Computed values

HSE06 run on wurtzite zinc monoxide in P63mc, no. 186, defect pair of a sulfur-on-oxygen substitution and a sulfur-on-oxygen substitution, charge-state-specific ground-state geometry (remark: the pair may not be bound; not checked against measurements) finished: relaxation volume ΔV_rel of the 0 charge state = 24.6 Å3, slope of the defect formation energy versus biaxial strain in the (001) plane (tensile positive) for charge state 0 = -221 meV/%, formation energy change per unit tensile strain under [100] uniaxial stress, defect charge 0 = -62 meV/%
r²SCAN on HSE06 geometries run on m-zirconium(IV) oxide, defect pair of a chlorine-on-oxygen substitution and a magnesium-on-zirconium substitution, charge state 0, total spin 1/2, O site with CN = 3 (avg. O–Zr 2.09 Å), point group ≈ C1 (remark: this charge is never the stable one) finished: N↑ − N↓ summed over all Cl atoms = 0.11 electrons, N↑ − N↓ summed over all Mg atoms = 0.00 electrons, N↑ − N↓ summed over all O atoms = 0.91 electrons, N↑ − N↓ summed over all Zr atoms = -0.02 electrons
ωB97M-V/SMD//B3LYP-D4 with 12 explicit outer waters run on the aqueous equilibrium [WO(OH)3(H2O)2] + C6H6O2 ⇌ [WO(C6H4O2)(OH)(H2O)2] + 2 H2O, ligand, in any protonation state: catecholate (remark: not checked against measurements, and ωB97M-V/SMD's mean absolute error on binding constants is 2.5 log units) finished: log10(K_eq) at T = 25 °C = 5.0, ΔG°_rxn(25 °C) = -28.7 kJ/mol
HSE06 run on α-quartz silicon(IV) oxide, defect pair of an aluminum-on-silicon substitution and the oxygen vacancy, N↑ − N↓ equivalent to 0 μB at q = +1 and 1 μB at q = 0, higher-lying local minimum at q = 0 (remark: one charge is never the lowest (negative U); one vibration describes it poorly; from an extrapolated curve; such values missed their lab check) finished: S (q = 0, from the q = +1 geometry) = 43
PBEsol ΔSCF on r²SCAN+rVV10 geometries run on hydroxylated β-Ga2O3(010), with 5.8 terminal OH and 5.8 bridging OH per nm², O atom (in C2F3O2; bonded to C, and to Ga of the surface; one of 2 alike) of the adsorbed product of the step OH* + CF3COOH → O2CCF3* + H2O, coverage 0.73 per nm² (remark: not checked against measurements; the product may have lower forms) finished: O 1s binding energy shift relative to O bonded to C in gas-phase CF3COOH = -2.01 eV
LAK on r²SCAN geometries run on a-In-Ga-O (cation ratio In:Ga = 2:1), O atom (bonded to 2 In and 1 Ga; 3.08 Å from the defect) at interstitial H (charge -1; as H on metal; nearest metals Ga at 1.7 Å, In at 2.2 Å, In at 2.8 Å, Ga at 2.9 Å and Ga at 3.1 Å) (remark: such values missed their lab check; a learned potential made the glass; the structure isn't a minimum in HSE06; usually not the lowest form at this charge) finished: ¹⁷O NMR quadrupolar coupling parameter C_Q = 2.29 MHz
r²SCAN+rVV10 run on β-Si3N4(0001) surface with 6.0 NH2/nm² and 6.0 NH/nm², reaction Al-N-H* + Si2Cl6 → Al-N-Si(SiCl3)Cl2* + HCl (next cycle's ligand exchange; following N-H* + AlMe3 → N-AlMe2* + CH4 and then N-AlMe2* + NH3 → N-AlMe(NH2)* + CH4 and then N-AlMe(NH2)* + NH3 → N-Al(NH2)2* + CH4; the grafted Al is bonded to one N and two NH2 of the surface; SiCl3 = trichlorosilyl), simulation cell of area 1.50 nm² (remark: not checked against measurements) finished: adsorption energy E_ads of the reactant (negative = exothermic) = -1.70 eV, reaction energy after byproduct desorption, relative to the separated reactants = -0.47 eV, reaction energy from separated reactants to separated products at the most favorable site found = -0.88 eV, ΔE_rxn from separated reactants to products still adsorbed on the surface = -1.46 eV, energy of desorption of the volatile reaction product = 0.99 eV
rev-vdW-DF2 run on reaction Ir(MeCp)(chd)* + O* → Ir(chd)* + cyclo[C(CH3)(O)CHCHCHCH]* on Ir(111) precovered with 7.4 O per nm², 1.61 nm² cell, chd: 1,3-cyclohexadiene (remark: this method missed its lab check on clean surfaces' barriers; an adsorbed state may be short-lived; the path may rise further; only an estimate, as no saddle converged) finished: reaction barrier referenced to the separately adsorbed reactants = 2.06 eV
rev-vdW-DF2 run on one titanium atom adsorbed on a 1T-phase ZrS2 monolayer (remark: the same calculation in r2SCAN+rVV10 missed its lab check on metal adatoms) finished: E_ads (vs. isolated atom, negative = bound) = -5.177 eV
HSE06 on r²SCAN geometries run on a-In-Zn-O (cation ratio In:Zn = 1:2), O atom (bonded to 2 In and 2 Zn at 1.91 to 2.46 Å), sample 4, generated by quenching, no defect introduced (remark: such values missed their lab check; a learned potential made the glass) finished: ¹⁷O NMR quadrupolar coupling parameter C_Q = 4.04 MHz
one-shot HSE06 on r²SCAN+rVV10 orbitals and geometries run on substrate-free Hf0.5Zr0.5O2 film 6 cation layers thick, cut parallel to the (101) plane of the tetragonal P42/nmc crystal, 3.6 × 3.6 × 5.2 Å cell for indexing, Hf and Zr alternating by plane, bare, 2 Sc replacing Hf and 1 V_O per 45 Å² cell, dopants in the middle layers of the film (remark: not checked against measurements; the doped film is only metastable; the k-mesh can miss a band edge) finished: IE (higher-E_vac face) = 7.89 eV, depth of the valence band maximum below the lower of the two surface vacuum levels = 7.52 eV, electron affinity (EA) at the higher-vacuum-level face = 2.42 eV, lower-vacuum-level-side electron affinity = 2.05 eV, computed energy band gap (counting any surface states) = 5.47 eV
rev-vdW-DF2 run on Si0.5Ge0.5(100), with OH on each dimer's Si and H on its Ge, on alternate sides of the row, band of the skeletal bend at Mo bonded to Cl and three O (one mode per cell) at the reacting site after the step O-H* + MoO2Cl2 → O-MoO2Cl* + HCl, simulation cell of 1.2 nm² (remark: one random arrangement of the alloy; the product may have lower forms) finished: harmonic wavenumber = 322 1/cm
LAK on r²SCAN geometries run on a-In-Zn-O (cation ratio In:Zn = 1:3), O atom (bonded to 1 In and 3 Zn; 3.84 Å from the defect) at interstitial H (charge +1; as a hydroxyl; nearest metals Zn at 2.4 Å, Zn at 2.4 Å, Zn at 2.6 Å, In at 2.6 Å and In at 2.9 Å) (remark: such values missed their lab check; a learned potential made the glass) finished: ¹⁷O NMR quadrupolar coupling parameter C_Q = 1.25 MHz
r²SCAN run on a-InGaZnO (In:Ga:Zn = 1:1:4), Zn atom (bonded to 4 O; to 5 O without the defect; 2.07 Å from the defect) at an O vacancy with one H 3.4 Å away (charge -1; as H on metal; the missing O was bonded to 1 Ga and 2 Zn; the metals nearest to the vacant site are Zn at 1.6 Å, Zn at 1.7 Å, Zn at 2.1 Å, Zn at 2.2 Å and Zn at 3.3 Å) (remark: not checked against measurements; a learned potential made the glass; it may ionize in a larger cell; metals trap two of the electrons, and in HSE06 such forms are almost never as stable as charge +1; includes a lasting rearrangement of the glass; without the cell's charged background, about 0.2 eV higher per unit of positive charge; with the core hole its sign may differ) finished: Zn 1s binding energy shift without final-state effects, relative to the Zn average in the defect-free film = 0.28 eV, initial-state chemical shift of the Zn 1s XPS binding energy from the same atom's defect-free value = 0.81 eV
LAK on r²SCAN geometries run on a-Ga-Zn-O (cation ratio Ga:Zn = 1:1), Zn atom (bonded to 4 O; 3.07 Å from the defect) at interstitial H (charge +1; as a hydroxyl; nearest metals Ga at 2.4 Å, Ga at 2.5 Å, Ga at 2.6 Å, Zn at 2.9 Å and Zn at 3.1 Å) (remark: such values missed their lab check; a learned potential made the glass; includes a lasting rearrangement of the glass) finished: QCC C_Q for Zn-67 = 26.3 MHz
rev-vdW-DF2 run on AlH2(CH3)* → AlH(CH3)* + H*, Al/Cu-terminated θ-CuAl2(101) (remark: this method missed its lab check) finished: transition-state energy relative to the adsorbed reactant = 0.19 eV, E_TS − E(gas-phase reactant) = -1.44 eV
r²SCAN run on bixbyite diindium trioxide, cobalt-on-indium substitution, 6-coordinate In site, mean In–O bond length 2.18 Å, spin-only moments 3 μB (charge +1) and 4 μB (charge 0), charge +1 in a higher-lying local minimum (remark: the spin is unsure; a lower electronic state was found; this method missed its lab check) finished: ε(+/0) − E_v = 0.59 eV, E_c − ε(+/0) = 1.08 eV
harmonic transition-state theory on RPBE//rev-vdW-DF2 run on the reaction AlH(CH3)2* → AlH(CH3)* + CH3* on Al-terminated RuAl(100) precovered with 1.9 chd per nm², 1.61 nm² cell, chd: 1,3-cyclohexadiene finished: log10 k_fwd (s⁻¹) at 200 °C = 4.0, log10 k_fwd (s⁻¹) at 300 °C = 5.6, log10 k_fwd (s⁻¹) at 400 °C = 6.8, log10 k_b (s⁻¹ per site, unit coverages) at 300 °C = 5.7, log10(reaction probability per collision from the gas) at 300 °C, site blocking by the layer ignored = -4.9
r²SCAN+rVV10 run on Ge(100)-(2×1), with one OH and one H on each dimer, and every OH on the same side of the row, surface O atom (bonded to H and Ge, and to Hf of the adsorbate; level with the adsorbate-free surface's top heavy atom; one of 2 alike) beside intact adsorbed HfCl4, coverage 0.78 per nm² (remark: at best metastable, as a reacted form is lower) finished: interatomic distance between bonded O and H atoms = 0.97 Å, interatomic distance between bonded O and Ge atoms = 1.85 Å, substrate–adsorbate bond distance d(O–Hf) = 2.29 Å
RPBE//rev-vdW-DF2 run on RuCl2(CO)3* → RuCl(CO)3* + Cl* on Ru(0001) precovered with 7.9 CO/nm², A = 1.02 nm² finished: E_TS − E(gas-phase reactant) = 1.55 eV, change in transition-state energy from the clean surface, with both energies relative to the gas = 4.23 eV
binary-encounter-Bethe (BEB) theory on G0W0 levels//ωB97X-D3(BJ) run on gaseous SiF, name: fluorosilylidyne radical (remark: not checked against measurements) finished: total cross section for ionization by electron impact at 50 eV = 4.50 Å², total cross section for ionization by electron impact at 70 eV = 4.66 Å², total cross section for ionization by electron impact at 100 eV = 4.49 Å², total cross section for ionization by electron impact at 200 eV = 3.57 Å², total cross section for ionization by electron impact at 500 eV = 2.13 Å², total cross section for ionization by electron impact at 1000 eV = 1.30 Å²
r²SCAN+rVV10//rev-vdW-DF2 run on HI on Si-terminated NiSi2(111) with 6.9 I atoms per nm² preadsorbed, A = 1.15 nm² (remark: the same calculation in rev-vdW-DF2 missed its lab check on clean surfaces; an adsorbed state may be short-lived) finished: adsorbate binding energy (negative = attractive) = -0.38 eV
HSE06 run on indium on the aluminum site near the interface of a-Al2O3 on a-InGa3Zn2O8, at a depth of 0.0 Å in amorphous InGa3Zn2O8 from interface 2, 4-fold coordinated by O (remark: one site in one model; a metastable level; involves a charge at which the stack's own anions bond to each other; not converged with the cell's size; this method missed its lab check; includes rebonding) finished: mass-weighted structural difference between the equilibrium geometries in charge states +2 and +1 = 7.1 amu^½ Å
HSE06-D3(BJ)//r²SCAN+rVV10 run on GaN(10-10), with one NH2 on each top Ga and one H on each top N, reaction N-H* + Ti(NMe2)4 → N-Ti(NMe2)3* + HNMe2 (first ligand exchange), 0.99 nm² cell (remark: r2SCAN+rVV10 missed its lab check on barriers) finished: activation energy E_a measured from the adsorbed state = 0.79 eV, barrier height measured from the separated reactants = -0.11 eV, E(TS) − E(adsorbed products) = 0.25 eV
transition-state theory on r²SCAN+rVV10 run on non-crystalline Y2Si2O7, reaction Si-O + NH3 → Si-NH2 + H-O of one molecule with one Si-O bond, one site chosen for a low-lying TS, bond length 1.61 Å, attacked Si neighbors: 4 O, leaving O neighbors: 1 Si + 2 Y, angles to the bond: 120°, 130° (remark: not checked against measurements; a learned potential made the glass; other bonds change too; the search is unsure in glasses with a metal; includes the molecule's move from another atom, where it may react more easily; rough, as the saddle's unstable mode wasn't resolved; the attacked bond doesn't fully break; a higher saddle may lie on the way; no tunnelling or back reaction) finished: log10 of the first-order rate constant in s⁻¹ at 400 °C for a molecule adjacent to the bond = 2.1, log10 of the first-order rate constant in s⁻¹ at 900 °C for a molecule adjacent to the bond = 6.7
LAK on r²SCAN geometries run on a-InGaZnO (In:Ga:Zn = 2:1:2), O atom (bonded to 2 In and 2 Zn; 3.07 Å from the defect) at an O vacancy with one H 3.5 Å away (charge -1; as H on metal; the missing O was bonded to 1 In, 1 Ga and 1 Zn; the metals nearest to the vacant site are Zn at 1.7 Å, In at 1.9 Å, In at 2.4 Å, Zn at 3.3 Å and In at 3.4 Å) (remark: such values missed their lab check; a learned potential made the glass; it may ionize in a larger cell; metals trap two of the electrons, and in HSE06 such forms are almost never as stable as charge +1) finished: ¹⁷O NMR quadrupolar coupling parameter C_Q = -1.72 MHz
harmonic transition-state theory on optB88-vdW//rev-vdW-DF2 run on reaction Rh(acac)(cod)* → Rh(cyclo[CCH2CH2CHCHCH2CH2CH])(acac)* + H* on Rh(211) precovered with 1.1 acac per nm², 1.78 nm² cell, acac: acetylacetonate, cod: 1,5-cyclooctadiene (remark: the same calculation in rev-vdW-DF2 missed its lab check on clean surfaces' barriers; may be too fast, as any rise to the separated fragments isn't counted) finished: log10 k_fwd (s⁻¹) at 200 °C = 10.8, log10 k_fwd (s⁻¹) at 300 °C = 11.3, log10 k_fwd (s⁻¹) at 400 °C = 11.6, log10(reaction probability per collision from the gas) at 300 °C, site blocking by the layer ignored = 0.0
one-shot HSE06 on r²SCAN+rVV10 orbitals and geometries run on a free-standing (0001) film of 6 cation layers cut from hexagonal (P-3m1) La2O3, indexed on a 3.9 × 3.9 × 6.1 Å cell, 2×2 cell, bare, doped with 1 Hf for La and 1 N for O per 53 Å² cell, dopants in the outermost cation layer (remark: the same calculation in r2SCAN+rVV10 missed its lab check; includes a lasting rearrangement of the host) finished: segregation energy from the film's middle (negative if favorable) = -1.135 eV per Hf
HSE06 run on hexagonal La2O3 in P-3m1, Hf on La's site next to Hf on La's site, charge -1, spin 1/2, about C1 symmetry, nucleus: La with 7 O at 2.29 to 2.66 Å, 6.62 Å from the atom with the most spin (remark: this charge is never the stable one; the cell is far too small for this state; the isotropic part lacks core polarization) finished: isotropic part of the ¹³⁹La hyperfine tensor = 22.6 MHz, ¹³⁹La dipolar hyperfine term A_dip (A∥ = A_iso + 2A_dip) = -0.43 MHz
RPBE on r²SCAN geometries run on orthorhombic dinickel silicide (Ni2Si) in Pnma, no. 62, Re solute, element-rich limits at μ_i = μ_i(pure element) or where a vacancy formation energy reaches zero, other compounds neglected (remark: the same calculation in r2SCAN missed its lab check) finished: Ni-rich equilibrium activation enthalpy of diffusion via V_Ni, with its most stable site as the zero of energy = 2.69 eV, equilibrium E_a for Ni-vacancy-assisted diffusion from the ground-state site, Si-rich = 1.92 eV
HSE06 on r²SCAN geometries run on a-InGaZnO (In:Ga:Zn = 1:4:1), In atom (bonded to 5 O at 2.04 to 2.22 Å), sample 3, generated by quenching, no defect introduced (remark: such values missed their lab check, which had only other elements; a learned potential made the glass) finished: QCC C_Q for In-115 = 135 MHz
PBEsol run on cubic trinickel aluminide (Ni3Al) in Pm-3m, no. 221, randomly located oxygen interstitial defects (O_i), 2.9 defects per 100 lattice sites, initialized ferromagnetically finished: d_min(O–O) = 2.46 Å, shortest O–Al distance = 1.86 Å, shortest O–Ni distance = 1.89 Å, d_min(Al–Al) = 3.28 Å, shortest Al–Ni distance = 2.32 Å, d_min(Ni–Ni) = 2.41 Å